First-principles data

crystal, space group, functional, enthalpy of formation [eV/atom]
In2Sc3AlN6, "Cm, no. 8", DFT-PBE, -1.01